Simulation summary

compound  symmetry  case  theory  remark  result
3C-silicon carbide  F-43m  antimony-for-carbon substitution  HSE  a further charge may be stable; this method missed its lab check  highest thermodynamically stable charge state 1 e; lowest thermodynamically stable charge state 0.00 e
wurtzite-type Al0.67Sc0.33N doped with silicon on 8.33% of the cation sites and carbon on 8.33% of the anion sites  -  stress-free, one quasi-random Al28Sc16Si4C4N44 cell  r²SCAN+rVV10  -  effective coordination number of Al 4.0; average bond distance of Al to its bonded neighbors 1.911 Å; effective coordination number of Sc 4.0; average bond distance of Sc to its bonded neighbors 2.089 Å; effective coordination number of Si 3.9; average bond distance of Si to its bonded neighbors 1.819 Å
the gas-phase dissociative ionization e⁻ + W(CO)(N2) → W(CO) + N2⁺ + 2 e⁻  -  -  PBE0-D3(BJ)//ωB97X-D3(BJ)  not checked against measurements; a ground state's spin is unsure  0 K thermochemical limit for the reaction 16.73 eV
a-HfO2 functionalized with OH at 6.7 groups/nm²  -  O atom (bonded to H and C; donating an H bond to O) of intact adsorbed acetylacetone (enol), coverage 0.84 per nm²  PBEsol ΔSCF on r²SCAN+rVV10 geometries  not checked against measurements; one small patch, and a learned potential made the glass  core-level O 1s binding-energy shift (relative to O bonded to H and C in gaseous Hacac) -0.24 eV
quartz (silicon dioxide)  P3_221  phosphorus-hydrogen pair (P_Si–H_i), charge -1, spin 1/2, about C1 symmetry, nucleus: O with 1 Si at 1.59 Å and 1 P at 1.72 Å, 1.72 Å from the atom with the most spin  HSE  this charge is never the stable one  p contribution to the site's PAW-sphere spin magnetisation 0.041 electrons
gas-phase dissociative ionization e⁻ + Ir(acac)(C4H6) → Ir(acac)⁺ + 1,3-C4H6 + 2 e⁻  -  acac: acetylacetonato, ligand: butadiene  r²SCAN-D4//ωB97X-D3(BJ)  not checked against measurements; includes a large, rough spin-orbit shift  0 K thermochemical limit for the reaction 11.10 eV
an extra N atom in amorphous Ti42Si8N50  -  in one cell, at the most stable site, with nearby atoms Ti 2.00, Ti 2.02, Ti 2.05, Ti 2.12 Å away  r²SCAN  a most stable site has a host atom moved to another place, and a lower one may have been missed; a learned potential made the glass  vibration frequency of the softest of the three nitrogen modes in a static host 380 1/cm; partial-Hessian vibrational frequency (only the N atom displaced, middle of three modes) 507 1/cm; highest of the three N vibrational frequencies with host atoms fixed 540 1/cm
the gas-phase addition MoO2I2 + HCl → MoO(OH)ClI2  -  -  transition-state theory with Eckart tunneling on CCSD(T)//ωB97X-D3(BJ)  not checked against measurements; part of the path wasn't followed, so the barrier may be higher; may be far slower at low pressure; its basis overbinds saddles with such heavy atoms, so the barrier is probably too low  log10(k_∞/cm³ molecule⁻¹ s⁻¹) at 100 °C -22.4; log10(k_∞/cm³ molecule⁻¹ s⁻¹) at 200 °C -20.6; log10(k_∞/cm³ molecule⁻¹ s⁻¹) at 300 °C -19.3; log10(k_∞/cm³ molecule⁻¹ s⁻¹) at 400 °C -18.4
(0001)-oriented β-Si3N4 with 6.0 NH2 and 6.0 NH surface species per nm²  -  band of the N-H stretch of weakly hydrogen-bonded NH2 bonded to Si (one mode per cell) at the reacting site after the step N-HfCl3* + NH3 → N-HfCl2(NH2)* + HCl (earlier: HfCl4 binds at N-H and loses Cl as HCl), 1.5 nm² cell  GGA-PBEsol  such values missed their lab check in r2SCAN+rVV10; the product may have lower forms  wave number (harmonic) 3156 1/cm
In-Ga-Zn oxide (amorphous, 2:1:1 metal atomic ratio)  -  O atom (bonded to 3 In and 1 Zn; 3.86 Å from the defect) at an O vacancy holding two H (charge +2; as one H on metal and a hydroxyl; the missing O was bonded to 4 In; nearest metals In at 2.0 Å, In at 2.3 Å, In at 2.4 Å, In at 2.7 Å and In at 3.6 Å)  r²SCAN  such values missed their lab check; a learned potential made the glass  ¹⁷O NMR quadrupolar coupling parameter C_Q -2.06 MHz; electric field gradient asymmetry parameter 0.66
SiH adsorbed on Rh(211) already carrying 20.6 Si adatoms per square nanometre  -  1.07 nm² cell  RPBE//rev-vdW-DF2  the same calculation in rev-vdW-DF2 missed its lab check on clean surfaces; the surface itself rearranges; the layer rearranges into a lower form than its reference; the layer has a lower arrangement that the search missed  formation energy relative to SiH4(g) and H2(g) -0.24 eV; adsorption energy penalty vs. the clean surface (positive = weaker binding) 1.94 eV
non-crystalline Ga-Zn oxide of metal composition Ga:Zn = 1:2  -  Zn atom (bonded to 4 O and 1 H; to 4 O without the defect; 1.72 Å from the defect) at interstitial H (charge -1; as H on metal; nearest metals Zn at 1.7 Å, Zn at 1.7 Å, Zn at 2.6 Å, Ga at 2.6 Å and Zn at 3.4 Å)  r²SCAN  such values missed their lab check; a learned potential made the glass; usually not the lowest form at this charge  ⁶⁷Zn C_Q 15.1 MHz; electric field gradient asymmetry parameter 0.28
fluorinated silica glass (SiOF) at 7 at.% F (simulated as Si36F8O68)  -  reaction Si-F + NH3 → Si-NH2 + HF of one molecule with one Si-F bond, at one 1.58 Å bond picked for a low product, with the attacked Si bonded to 1 F and 3 O, and the leaving F to 1 Si  transition-state theory on r²SCAN+rVV10  not checked against measurements; the glass is a bond-switching model; no tunnelling or back reaction  base-10 logarithm of the ZPE-inclusive rate prefactor in s⁻¹ at 25 °C 14.2; decadic logarithm of the rate coefficient in s⁻¹ for a molecule in the site neighbouring the bond at 400 °C 6.4; log10 of the reaction rate per bond in s⁻¹ at 400 °C, in equilibrium with the gas at 1 bar -0.3; base-10 logarithm of the ZPE-inclusive rate prefactor in s⁻¹ at 400 °C 13.6; decadic logarithm of the rate coefficient in s⁻¹ for a molecule in the site neighbouring the bond at 900 °C 9.2; log10 of the reaction rate per bond in s⁻¹ at 900 °C, in equilibrium with the gas at 1 bar 2.0
gaseous BH(OiPr)  -  name: hydrido(isopropoxo)boron  binary-encounter-Bethe (BEB) theory on Hartree-Fock orbitals with an ωB97M-V threshold  not checked against measurements  peak total electron-impact ionisation cross-section 11.3 Å²; electron ionization (EI) cross-section peak energy 78 eV
MoS2/Ga2S3 heterobilayer with polar α-In2Se3-type Ga2S3  -  2×2 on √3×√3 cells, rotated by 30°, the polar layer strained to fit, the polar layer's dipole away from MoS2, which lies on its sixfold side  optB86b-vdW  not checked against measurements  binding energy per area between adjacent layers 18.93 meV Å⁻²; interlayer distance between facing atomic planes 3.320 Å; electrostatic potential difference (top vacuum minus bottom vacuum) -1.406 V
Ti cluster with 2 atoms on a free-standing MoS2 single layer containing V_S at one in 16 top S sites  -  lowest form found, unreacted with the surface  GGA-PBEsol  the same calculation in r2SCAN+rVV10 missed its lab check; each separated part has a vacancy of its own; rests on an intact structure that is metastable against reacting with the surface; the flat form isn't level  E_b/n relative to isolated adatoms (positive = attractive) -1.10 eV; detachment energy of one atom to an isolated adatom -2.20 eV
O-deficient, In-doped monoclinic HfO2 (P21/c), 6.25% of cation sites holding In and 1.56% of O sites empty for charge neutrality  -  stress-free, one quasi-random Hf30In2O63 cell  r²SCAN+rVV10  not checked against measurements  energy relative to the polar orthorhombic Pca2_1 phase -42.6 meV per formula unit
the reactant complex of the gas-phase insertion MoOF4 + SiF2 → MoO(SiF3)F3  -  singlet  ωB97M-V//ωB97X-D3(BJ)  not checked against measurements  relative enthalpy at 298 K (vs. separated reactants) -36.1 kJ/mol
hexagonal lanthanum(III) oxide  -  tin interstitial defect, in the lowest form on its migration path  GGA-PBEsol  not checked against measurements  lowest eigenvalue of the elastic dipole tensor in charge state 0 (positive for lattice expansion) 18.6 eV; middle principal value of the elastic dipole tensor P_ij at q = 0 (positive = expands the crystal) 27.7 eV; largest principal value of the elastic dipole tensor in charge state 0 (positive for lattice expansion) 33.2 eV
an O vacancy near the interface of amorphous SiO2 on amorphous InGaZnO4  -  1.3 Å into the amorphous InGaZnO4 from interface 1, total charge +2, reaction: H in the O vacancy + H on a nearby anion → the vacancy + H2  HISS  one path at one site in one model; not checked against measurements  forward energy barrier 0.68 eV; reverse barrier 0.18 eV; reaction energy 0.50 eV
am-InGaZnO4  -  O atom (of a hydroxyl; neighbours Zn at 2.00 Å (which has 4 O), Zn at 2.03 Å (4 O), Zn at 2.04 Å (4 O); H at 0.978 Å; 0.98 Å from the defect) at interstitial H (charge +1; as a hydroxyl; nearest metals Zn at 2.3 Å, Zn at 2.6 Å, Zn at 2.6 Å, Zn at 2.7 Å and Ga at 2.8 Å)  r²SCAN with half a core hole  such values missed their lab check; a learned potential made the glass  O K-edge absorption onset shift relative to the same atom without the defect 2.10 eV; ΔE_centroid (O K-edge XAS, relative to the same atom without the defect) 1.35 eV
Mo(110) with 3.6 F per nm² on its terrace  -  etch step *MoF2 + *F → MoF3(g) (the Mo is an adatom, and takes F from the terrace), 1.12 nm² cell  r²SCAN+rVV10  not checked against measurements  E_act 0.83 eV
3C-SiC:P (F-43m, 0.926% of C sites, [P] = 4.5×10²⁰ cm⁻³)  -  periodic array of neutral dopants, at the undoped r2SCAN lattice  r²SCAN  not checked against measurements  shift of the Fermi level relative to the conduction band edge due to spin-orbit coupling (rigid-band undoped host, same electron count) -0.001 eV
amorphous In-Ga-Zn oxide (In:Ga:Zn = 10:1:1)  -  In atom (bonded to 5 O; to 6 O without the defect; 2.40 Å from the defect) at an O vacancy (charge +2; the missing O was bonded to 3 In; nearest metals In at 2.4 Å, In at 2.6 Å, In at 2.9 Å, In at 2.9 Å and Zn at 3.2 Å)  r²SCAN  such values missed their lab check, which had only other elements; a learned potential made the glass  indium-115 quadrupolar coupling C_Q -185 MHz; electric field gradient asymmetry parameter 0.46